Computed values

HSE06-D3(BJ)//r2SCAN+rVV10 gives the ligand transfer F* + SiBr4 → Br* + SiFBr3, which hands Br to a top Hf atom (originally bonded to 5 F and 1 O) on amorphous-phase HfO2, θ(F) = 6.7 nm⁻² (A = 1.19 nm² per surface cell) (remark: r2SCAN+rVV10 missed its lab check on barriers; a higher saddle may lie on the way; one patch of a glass that a learned potential made; the barrier may be largely the molecule's release from another site; the surface is metastable, as it has a lower form) an Ea from the adsorbed state of 0.94 eV, a relative energy of the transition state, with the separated reactants as zero of -0.03 eV, a reverse activation barrier relative to the adsorbed products of 1.10 eV and an effective barrier including desorption, defined as the largest rise from any state to a later state of 0.94 eV.
RPBE//r2SCAN+rVV10 gives the reaction O-TaCl4* + NH3 → O-TaCl3(NH2)* + HCl (co-reactant's ligand exchange; following O-H* + TaCl5 → O-TaCl4* + HCl; the grafted Ta is bonded to one O and one OH of the surface) on alpha-cristobalite SiO2 (101) surface, single silanol coverage 4.9 /nm² (lateral cell area of 1.63 nm²) (remark: r2SCAN+rVV10 missed its lab check on barriers) an Ea from the adsorbed state of 1.51 eV, a ΔE‡ measured from the infinitely separated reactants of 0.34 eV, an Ea,rev (from adsorbed products) of 0.06 eV and an energetic span of the reaction path, desorption included (largest rise from any state to a later one) of 1.51 eV.
r2SCAN+rVV10 gives the reaction OH* + aniline → NHPh* + H2O on Si0.5Ge0.5(100), with OH on each dimer's Si and H on its Ge, on alternate sides of the row (slab cell with a surface area of 1.22 nm²) (remark: this method missed its lab check on barriers; one random arrangement of the alloy) an activation barrier relative to the adsorbed state of 1.53 eV and a transition-state level, with the zero of energy at the separated reactants of 0.77 eV.
HSE06-D3(BJ)//r2SCAN+rVV10 with a ωB97M-V cluster correction predicts that the etch step (*N)2(*NH)Si(OH) + HCl(g) → (*N)2(*NH)SiCl + H2O(g) (HCl replacing OH) on β-Si3N4(0001) slab capped with 6.0 OH/nm² and 6.0 NH/nm² (1.50 nm² slab model) (remark: r2SCAN+rVV10 missed its lab check on barriers; a lower path may exist; the surface is metastable, as it has a lower form) has an Ea (from the adsorbed state) of 1.86 eV, a transition-state energy minus the sum of the isolated reactant energies of 1.56 eV and an Ea,rev (from adsorbed products) of 1.70 eV.
HSE06-D3(BJ)//r2SCAN+rVV10 with a CCSD(T) cluster correction gives the reaction Cl* + H* → HCl(g) (recombinative desorption) at neighbouring atoms of two dimers in one row (Si-Cl and Si-H) on otherwise H-covered Si(001)-2×1, calculated in a cell of four dimers (lateral cell area of 1.18 nm²) (remark: r2SCAN+rVV10 missed its lab check on barriers; a lower path may exist; the saddle may be that of another motion) an Ea of 3.19 eV and an Ea,rev (from adsorbed products) of 0.02 eV.
optB88-vdW//r2SCAN+rVV10 gives the reaction Mo(NtBu)2(NMe2)2 → C12H29MoN4* + H* (by C-H scission, with the H going to the surface's N; Mo(NtBu)2(NMe2)2 = bis(tert-butylimido)bis(dimethylamido)molybdenum) on bare TiN(100) (1.78 nm² cell) (remark: r2SCAN+rVV10 missed its lab check on barriers; other bonds change too) an activation barrier relative to the adsorbed state of 1.93 eV and a transition-state level, with the zero of energy at the separated reactants of -2.01 eV.
HSE06-D3(BJ)//r2SCAN+rVV10 gives the reaction C (second layer) + Si (top layer) → C (top layer) + Si (second layer) (direct exchange between the top two layers; the two bonded atoms swap places directly, with no adatom or vacancy to help) on hydrogen-covered silicon (001) 2×1 surface (lateral cell area of 2.36 nm²) (remark: not checked against measurements; a spin crossing wasn't calculated; a structure isn't fully relaxed; its electronic state is in doubt) an Ea of 2.94 eV and a reverse activation energy of 3.44 eV.
rev-vdW-DF2//r2SCAN+rVV10 gives the reaction SiH4(g) + H* → SiH3* + H2(g) (exchange with a surface group; the molecule's Si atom gives one of its own H atoms to the leaving group, and takes the surface's) at a surface Ga atom on H-covered GaN(0001) (H on three top atoms in four, 1.05 nm² cell) (remark: not checked against measurements; the saddle covers only part of the step) an Ea from the adsorbed state of 1.02 eV, a ΔE‡ measured from the infinitely separated reactants of 0.48 eV and an Ea,rev (from adsorbed products) of 0.83 eV.
optB88-vdW//r2SCAN+rVV10 gives the reaction O-H* + Hf(MeCp)2Me(OMe) → O-Hf(MeCp)2Me* + MeOH (Hf(MeCp)2Me(OMe) = methoxo(methyl)bis(methylcyclopentadienyl)hafnium) on hydroxylated m-ZrO2(-111) with 4.5 bridging OH/nm² (slab cell with a surface area of 1.33 nm²) (remark: r2SCAN+rVV10 missed its lab check on barriers; a lower path may exist; includes a rearrangement of the surface) an activation barrier relative to the adsorbed state of 0.64 eV.
optB88-vdW//r2SCAN+rVV10 predicts that the reaction C4H7O* + H2O → butanal + OH* at a full inhibitor layer of butanal (bound by butanal → C4H7O* + ½ H2; 4.0 per nm²) on bare W(110) (1.48 nm² cell) (remark: r2SCAN+rVV10 missed its lab check on layers' densities and losses; a higher saddle may lie on the way) has an activation barrier relative to the adsorbed state of 1.39 eV and a transition-state level, with the zero of energy at the separated reactants of 0.74 eV.
ωB97M-V//r2SCAN+rVV10 predicts that the reaction C4H12NSi* + H2O → C4H13NOSi + H* at a full inhibitor layer of bis(dimethylamino)dimethylsilane (bound by SiMe2(NMe2)2 + H* → SiC4H12N* + C2H7N; 1.8 per nm²) on a-Al2O3 with an OH site density of 7.2 sites/nm² (slab cell with a surface area of 1.11 nm²) (remark: r2SCAN+rVV10 missed its lab check on layers' densities and losses; a higher saddle may lie on the way; one patch of a glass that a learned potential made; the slab has a lower form) has an activation barrier relative to the adsorbed state of 1.96 eV and a transition-state level, with the zero of energy at the separated reactants of 1.10 eV.
HSE06-D3(BJ)//r2SCAN+rVV10 with a ωB97M-V cluster correction predicts that the reaction Ge2H6(g) → GeH3* + GeH3* (dissociative adsorption) at the two atoms of one dimer (bare Ge and bare Ge) on Cl-terminated Ge(001)-(2×1) except at the reaction site (lateral cell area of 2.56 nm²) (remark: r2SCAN+rVV10 missed its lab check on barriers; a lower path may exist) has an Ea from the adsorbed state of 1.26 eV, a ΔE‡ measured from the infinitely separated reactants of 0.35 eV and a reverse activation energy of 2.71 eV.
optB88-vdW//r2SCAN+rVV10 predicts that the reaction O-H* + Ru(EtCp)(NC4H4) → O-Ru(EtCp)* + pyrrole (Ru(EtCp)(NC4H4) = (ethylcyclopentadienyl)(pyrrolyl)ruthenium) on a-Ta2O5 with an OH site density of 4.7 sites/nm² (slab cell with a surface area of 1.27 nm²) (remark: r2SCAN+rVV10 missed its lab check on barriers; a lower path may exist; one patch of a glass that a learned potential made; the slab has a lower form) has an activation barrier relative to the adsorbed state of 1.18 eV and a transition-state level, with the zero of energy at the separated reactants of -0.95 eV.
rev-vdW-DF2//r2SCAN+rVV10 predicts that the etch step Br2(g) → Br (on 1 In and 1 Zn) + Br (on 1 O) (Br2 breaking its Br-Br bond) on bare amorphous InGaZnO4 (1.16 nm² cell) (remark: not checked against measurements; a lower path may exist; one patch of a glass that a learned potential made) has an activation barrier (from an intermediate) of 0.33 eV, a transition-state energy minus the sum of the isolated reactant energies of -0.86 eV, an activation energy Ea of the reverse reaction from an intermediate of 0.02 eV and an overall energy barrier (largest rise from any state to a later one) of 0.46 eV.
RPBE//r2SCAN+rVV10 gives the reaction O-H* + SiMe3(NMe2) → O-SiMe3* + HNMe2 (first ligand exchange) on hydroxylated hexagonal La2O3(0001), with 10.0 OH per nm² (1.20 nm² cell) (remark: r2SCAN+rVV10 missed its lab check on barriers; a higher saddle may lie on the way) an Ea from the adsorbed state of 1.43 eV, a ΔE‡ measured from the infinitely separated reactants of 1.69 eV, an Ea,rev (from adsorbed products) of 2.20 eV and an energetic span of the reaction path, desorption included (largest rise from any state to a later one) of 1.69 eV.